Calculations on Pb2HfZrO6 (space group P4/mmm) with AM05 (remark: doubtful) yield a me* of 0.27 m₀.
With DFT (r2SCAN), we obtain for defect chalcopyrite Ga₂ZnSe₄ (-1% biaxial strain parallel to (001)) a me* of 0.17 m₀.
Calculations on a 2D form of MoSSe (in-plane uniaxial ε = -0.8%, ⊥ shortest lattice translation) with DFT (PBE) yield a me* of 0.53 m₀.
Calculations on a 2D form of ordered Cd₀.₅Zn₀.₅Cl₂ (biaxial strain ε∥ = +1.2%) with DFT (PBE) yield a me* of 0.45 m₀.
With GLLB-SC, we obtain for KAlSiO4 (space group P31c) a me* of 0.54 m₀.
With revPBE, we obtain for trigonal AlGaInP₃ (space group P3m1, No. 156) a me* of 0.13 m₀.
With DFT (PBE), we obtain for trigonal NbLiO₃ (at a pressure of 6 GPa) (remark: doubtful) a me* of 1.08 m₀.
With DFT (PBE), we obtain for trigonal ZnSiN₂ (space group P3m1, No. 156) a me* of 0.22 m₀.